Computed values

[r2SCAN+rVV10] tetragonal InGaP2(001) [zincblende (100)]/tetragonal AgAuF4(100): work of separation = 2.35 J/m², shortest distance across = 1.78 Å, interface dipole = -1.17 eV
[r2SCAN+rVV10] tetragonal Zr2Ni(110)/TiSi2(001) [Fddd]: work of separation = 3.60 J/m², shortest distance across = 2.67 Å, contact potential = -0.0559 eV
[r2SCAN+rVV10] I4/mcm Cr5B3(001) on Im-3m V(110): work of separation = 6.64 J/m², shortest distance across = 2.08 Å, contact potential = 0.0211 eV
[r2SCAN+rVV10] monoclinic MnPS3(001)/cubic K2Se(111): work of separation = 0.192 J/m², shortest distance across = 3.25 Å, interface dipole = 0.986 eV
[r2SCAN+rVV10] cubic NaF(100)/orthorhombic OsAs2(101): work of separation = 0.410 J/m², shortest distance across = 2.37 Å, interface dipole = -1.87 eV
[r2SCAN+rVV10] hexagonal MgTe(11-20)/ferroelectric orthorhombic HfO2(110), fit 2: work of separation = 0.997 J/m², shortest distance across = 1.95 Å, interface dipole = 2.35 eV
[r2SCAN+rVV10] matlockite-structured LaOBr(001)/Bi(0001) interface (remark: this method failed a lab check: a work of adhesion's change between two substrates): work of separation = 0.260 J/m²
[r2SCAN+rVV10] Pm-3n Mo3Ge(100) on P4/mmm BaNb7O9(001): work of separation = 1.79 J/m², shortest distance across = 2.21 Å, contact potential = 0.965 eV
[r2SCAN+rVV10] zircon-structured YVO4(100)/Ir(111) interface (remark: this method failed a lab check: a work of adhesion's change between two substrates): work of separation = 0.930 J/m², work of adhesion (at most twice the metal's surface energy) = 0.932 J/m², contact angle = 133 degrees
[r2SCAN+rVV10] bcc Nb(110)/orthorhombic BaMgF4(010) (remark: this method failed a lab check: work of separation): work of separation = 0.619 J/m²
[r2SCAN+rVV10] cubic RbF(100)/hexagonal Al5C3N(0001): work of separation = 0.498 J/m², shortest distance across = 1.92 Å, interface dipole = -3.73 eV
[r2SCAN+rVV10] hexagonal PbI2(0001) [4H polytype]/orthorhombic Sb2S3(100): work of separation = 0.179 J/m², shortest distance across = 3.74 Å, interface dipole = -0.0716 eV